Simulation summary

compound & symmetry & system & theory & remark & result \\
\hline
am-InGaZnO4 & - & O atom (bonded to 2 In and 1 Ga; 2.94 Å from the defect) at an O vacancy (charge 0; the missing O was bonded to 1 In and 3 Zn; nearest metals Zn at 1.6 Å, Zn at 1.8 Å, In at 1.9 Å, Zn at 2.5 Å and Ga at 3.3 Å) & HSE06 on r2SCAN geometries & such values missed their lab check; a learned potential made the glass & ¹⁷O NMR quadrupolar coupling parameter C_Q 5.07 MHz \\
gaseous ScCl3(NCMe) & - & name: (acetonitrile)trichloroscandium & ωB97X-D3(BJ) & - & Hirshfeld partial charge on scandium 0.51 e; net charge on each Cl atom from Hirshfeld population analysis -0.27 e; Hirshfeld charge on the acetonitrile ligand 0.30 e \\
anatase TiO2 supercell of 12 formula units with 1 Ti replaced by Ca and 1 O vacancy & - & most stable arrangement identified, unstressed, Cm (No. 8), ideal anatase frame with a ≤ b, mechanically clamped monodomain at 0 K & r2SCAN+rVV10 with PBEsol's Born charges and ε∞ & this method missed its lab check & differential permittivity along b averaged over fields from −1 to +1 MV/cm 54.5; electric-field-induced polarisation in the b direction under 1 MV/cm 4.74 μC cm⁻²; stored energy density U under an electric field of 1 MV/cm along b 2.34 J/cm³ \\
Zn in place of one Si atom 0.6 Å below the Si-terminated hexagonal MoSi2(10-11) surface & - & - & r2SCAN+rVV10 on rescaled rev-vdW-DF2 geometries & the same calculation in rev-vdW-DF2 missed its lab check on pure metals & Zn_Si defect formation energy with chemical potentials from solid Zn and solid Si 0.46 eV; segregation energy ΔE_seg referenced to a like site 4.5 Å beneath the surface (negative values favour this site) -0.45 eV \\
atomic H adsorbed on hydroxylated hexagonal La2O3(0001), with 10.0 OH per nm² & - & areal density of adsorbates: 0.83 nm⁻² & r2SCAN+rVV10 & a self-trapped state could be lower; distant slab atoms move, so it may depend on the cell's size; one of several forms of this termination; the surface is metastable, as it has a lower form & net QTAIM charge of the adsorbate 0.58 e; change in vacuum level on adsorption 1.54 eV; magnitude of the net Hirshfeld spin moment on the adsorbate 0.00 μB \\
isolated slab of 6 cation layers cleaved from bulk rutile SnO2 (P42/mnm) along the (100) plane & - & -2% in-plane biaxial strain, unpassivated & r2SCAN+rVV10 & not checked against measurements & σ_xx of the identically strained bulk (x ∥ 3.14 Å in-plane lattice vector, tensile > 0) -8.08 GPa; bulk in-plane stress normal to the 3.14 Å cell axis at the film's strain (negative if compressive) -3.23 GPa; abs(σ_xy) of the bulk at equal strain (x ∥ 3.14 Å cell edge, xy = film plane) 0.01 GPa; surface stress along the 3.14 Å cell edge (tensile positive) 4.84 N/m; in-plane surface stress normal to the 3.14 Å lattice vector (positive = tensile) 0.43 N/m; shear surface stress along the 3.14 Å cell edge (absolute value) 0.00 N/m \\
hydroxylated (-111) face of monoclinic-phase HfO2 bearing 2.3 terminal and 2.3 bridging OH groups per square nanometer & - & O atom (bonded to H and C, and to Hf of the surface; donating an H bond to O) of intact adsorbed acetylacetone (enol), adsorbed at an areal density of 0.76/nm² & r2SCAN+rVV10 & at best metastable, as a reacted form is lower; a bond of the surface opens & length of the O–H bond 0.99 Å; length of the O–C bond 1.48 Å; O–Hf bond length to the surface 2.32 Å; length of the hydrogen bond donated to oxygen, measured between H and the acceptor 1.73 Å; z coordinate relative to the highest non-hydrogen atom of the slab without adsorbate 0.3 Å \\
gaseous SeI3 & - & name: selenium triiodide & ωB97M-V//ωB97X-D3(BJ) & not checked against measurements & vertical ionization potential 8.17 eV; ionization energy (adiabatic) 7.52 eV; adiabatic electron affinity 3.82 eV \\
amorphous ternary oxide containing indium and zinc in a mole ratio of 1 to 5 & - & Zn atom (bonded to 4 O; 3.95 Å from the defect) at interstitial H (charge -1; as H on metal; nearest metals Zn at 1.7 Å, Zn at 1.9 Å, In at 2.5 Å, Zn at 2.6 Å and Zn at 2.7 Å) & LAK on r2SCAN geometries & such values missed their lab check; a learned potential made the glass; usually not the lowest form at this charge; the sign means little, as η is near 1 & C_Q(⁶⁷Zn) 28.7 MHz \\
Ir & Fm-3m & in shear on (001) along [110], other stresses relaxed & r2SCAN & - & frequency of the softest non-translational phonon mode in a small supercell under 7% shear strain (negative values denote imaginary modes) 2.09 THz \\
amorphous In-Ga-Zn oxide (In:Ga:Zn = 2:1:1) & - & O atom (bonded to 3 In and 1 Ga; 3.60 Å from the defect) at interstitial H (charge +1; as a hydroxyl; nearest metals Zn at 2.5 Å, Ga at 2.5 Å, In at 2.6 Å, Ga at 2.7 Å and In at 2.8 Å) & r2SCAN & not checked against measurements; a learned potential made the glass; without the cell's charged background, about 0.2 eV higher per unit of positive charge; with the core hole its sign may differ & initial-state O 1s core-level binding energy shift relative to the O average in the defect-free film 0.26 eV; initial-state ΔBE(O 1s) vs. the same atom without the defect 0.03 eV \\
one Cr atom on a free-standing pristine MoS2 monolayer with the trigonal prismatic 1H structure & - & initial adsorption site, periodic layer of 81 atoms per supercell & r2SCAN+rVV10 & - & highest occupied level relative to vacuum on the atom side -4.38 eV; lowest unoccupied level relative to vacuum on the atom side -4.21 eV \\
bare AlN(10-10) & - & gain peak (mostly the antisymmetric C-H stretch of CH3 bonded to Si) in the infrared difference spectrum (after less before, reacting groups only, field normal to the surface, 20 cm-1 line width) of the step SiMe3(NMe2) → SiMe3* + NMe2*, 0.9 nm² cell & r2SCAN+rVV10 & the product may have lower forms & wave number (harmonic) 3095 cm^-1 \\
C54-TiSi2 & - & r2SCAN-relaxed structure, a < b < c & LAK & - & (ρ₀λ)_a, constant mean free path 10.7 ×10⁻¹⁶ Ω m²; b-axis ρ₀λ figure of merit in the constant-mean-free-path approximation 12.0 ×10⁻¹⁶ Ω m²; ρλ along the c axis at constant λ 13.8 ×10⁻¹⁶ Ω m²; constant-mean-free-path ρλ (harmonic mean over the three principal axes) 12.0 ×10⁻¹⁶ Ω m² \\
reaction Ru(dmbd)(CO)3* → Ru(dmbd)(CO)2* + CO* on Ru(0001) precovered with 5.0 O per nm² & - & 1.59 nm² cell, dmbd: 2,3-dimethylbutadiene & harmonic transition-state theory on rev-vdW-DF2 & this method missed its lab check on clean surfaces' barriers; may be too fast, as any rise to the separated fragments isn't counted & decadic logarithm of the forward rate coefficient in s⁻¹ at 200 °C 11.9; decadic logarithm of the forward rate coefficient in s⁻¹ at 300 °C 12.1; decadic logarithm of the forward rate coefficient in s⁻¹ at 400 °C 12.3; log10 of the probability of reaction per impinging gas molecule at 300 °C, provided the layer does not block it 0.0 \\
wurtzite-type GaN with magnesium substituted on 25% and zirconium on 25% of the cation sites & - & relaxed lattice parameters and positions (zero stress), one Ga24Mg12Zr12N48 SQS, no configurational averaging & r2SCAN+rVV10 & - & effective coordination of Ga atoms 3.9; average bond distance of Ga to its bonded neighbors 1.960 Å; effective coordination of Mg atoms 3.9; average bond distance of Mg to its bonded neighbors 2.076 Å; effective coordination of Zr atoms 3.9; average bond distance of Zr to its bonded neighbors 2.070 Å \\
gas-phase ion-pair formation e⁻ + PMe2(iPr) → PMe2⁻ + iPr⁺ + e⁻ & - & - & ωB97M-V//ωB97X-D3(BJ) & not checked against measurements & thermodynamic energy threshold E_thr at 0 K 9.56 eV \\
substrate-free ultrathin film of anatase-type TiO2 (parent space group I41/amd, (100) orientation, 8 cation layers) & - & 2×1 supercell, 2 NH3 adsorbed on each surface per 72 Å² cell & one-shot HSE06 on r2SCAN+rVV10 orbitals and geometries & not checked against measurements; sensitive to the arrangement of H; the k-mesh can miss a band edge & ionisation potential averaged over the two faces 6.91 eV \\
Al–Si co-doped polar o-phase Hf0.5Zr0.5O2 (Pca2_1) with Al on 6.25% and Si on 3.12% of cation sites, compensated by vacancies on 1.56% of O sites & - & zero external stress, one Zr15Hf14Al2SiO63 SQS supercell, one domain, index 1 for the long axis and 3 for the polar axis, pointing along P relative to fluorite & HSE06 & not checked against measurements; the polar phase is strongly distorted & stiffness matrix element C11 257 GPa; stiffness matrix element C22 391 GPa; stiffness matrix element C33 391 GPa; stiffness matrix element C23 133 GPa; stiffness matrix element C13 69 GPa; stiffness matrix element C12 106 GPa \\
gaseous RuCl4 & - & - & r2SCAN-D4//PBE0-D3(BJ) & a ground state's spin is unsure & energy of the quintet relative to the singlet -5.1 kJ/mol; S–T gap (positive when the singlet is lower) 17.5 kJ/mol \\
hafnon (HfSiO4) & - & vacancy–H complex (V(O)–H(i)), charge -2, spin 1/2, about C1 symmetry, nucleus: O with 1 Si at 1.72 Å and 2 Hf at 2.09 to 2.21 Å, 3.79 Å from the atom with the most spin & PBEsol on HSE06 geometries & - & ¹⁷O hyperfine coupling (A_xx + A_yy + A_zz)/3 -24.9 MHz; ¹⁷O axial hyperfine parameter b with A∥ = a + 2b -2.47 MHz; integrated spin magnetization in the atom's Voronoi volume 0.021 electrons \\
C on O's site with added F near the interface of amorphous SiO2 on amorphous InGaZnO4 (model 2) & - & 2.0 Å into the amorphous InGaZnO4 from interface 1 & HSE06 & one site in one model; a metastable level; the glass itself may hold the carrier; includes a wider rearrangement of the stack; this method missed its lab check & +2/+1 trap level above the valence band edge of amorphous InGaZnO4 1.99 eV \\
Sn_Al in Al3Ti(110) (Al termination, depth 4.0 Å) & - & - & BEEF-vdW on rescaled rev-vdW-DF2 geometries & the same calculation in rev-vdW-DF2 missed its lab check on pure metals & substitution energy referenced to solid α-Sn and solid Al 0.73 eV \\
amorphous In-Zn oxide (In:Zn = 1:2) & - & O atom (bonded to 1 In and 3 Zn; 3.47 Å from the defect) at interstitial H (charge -1; as a hydroxyl; nearest metals Zn at 2.3 Å, Zn at 2.4 Å, Zn at 2.5 Å, In at 2.8 Å and Zn at 3.0 Å) & r2SCAN & such values missed their lab check; a learned potential made the glass; metals trap two of the electrons, and in HSE06 such forms are almost never as stable as charge +1 & ¹⁷O NMR quadrupolar coupling parameter C_Q 2.16 MHz; asymmetry η_Q of the quadrupole coupling tensor 0.45 \\
ZnO & #186 & extrinsic SF on (0001), with a periodicity of 50 Å & TASK on r2SCAN geometries & not checked against measurements & calculated bandgap narrowing 0.129 eV; VBM shift relative to the perfect crystal 0.069 eV; ΔE_c relative to the perfect crystal (positive = higher in energy) -0.060 eV \\
am-Ga2O3 & - & O atom (bonded to 3 Ga; 3.53 Å from the defect) at an O vacancy holding two H (charge 0; as two H on metals; the missing O was bonded to 3 Ga; nearest metals Ga at 1.8 Å, Ga at 1.8 Å, Ga at 2.5 Å, Ga at 3.1 Å and Ga at 3.5 Å) & LAK on r2SCAN geometries & such values missed their lab check; a learned potential made the glass & ¹⁷O NMR quadrupolar coupling parameter C_Q 5.60 MHz \\
reaction MoCp(CO)2(NO)* → MoCp(CO)2* + NO* on Mo(110) precovered with 1.1 (Cp) per nm² & - & simulation cell of 1.75 nm² in the surface plane & rev-vdW-DF2 & this method missed its lab check on clean surfaces' barriers; only an estimate, as no saddle converged & transition-state energy relative to the gas-phase reactant -5.67 eV \\
zinc blende AlN co-doped with 8.33% Zn and 4.17% V on the cation sites & - & relaxed lattice parameters and positions (zero stress), one Al42Zn4V2N48 SQS, no configurational averaging & HSE06 on r2SCAN+rVV10 geometries & not checked against measurements & energy relative to the wurtzite phase 85.8 meV per formula unit \\
gas-phase dissociation NbEtCl4 → NbEtCl3 + Cl & - & - & r2SCAN-D4//ωB97X-D3(BJ) & not checked against measurements & dissociation energy at 0 K 3.37 eV \\
gas-phase reaction e + CF3CHFCF3 → CF3CHCF3 + F⁺ + 2e & - & parent molecule: 1,1,1,2,3,3,3-heptafluoropropane & B2GP-PLYP-D3(BJ)//ωB97X-D3(BJ) & this method's mean absolute error is over its lab check's limit & thermodynamic energy threshold E_thr at 0 K 21.91 eV \\
ordered In0.75Al0.25As & #215 & C replacing As, chemically ordered alloy & DD-RSH-CAM & this method missed its lab check & highest stable charge q 0.00 e; lowest stable net charge -1 e \\
the reaction NH3* → NH2* + H* on Si-terminated NbSi2(10-12) & - & - & harmonic transition-state theory on r2SCAN+rVV10//rev-vdW-DF2 & the same calculation in rev-vdW-DF2 missed its lab check on barriers & decadic logarithm of the forward rate coefficient in s⁻¹ at 200 °C 3.4; decadic logarithm of the forward rate coefficient in s⁻¹ at 300 °C 5.0; decadic logarithm of the forward rate coefficient in s⁻¹ at 400 °C 6.2; log10 of the backward rate constant in site⁻¹ s⁻¹ at 300 °C and unit coverages -3.7; common logarithm of the reaction probability per molecule striking the surface from the gas at 300 °C -3.0 \\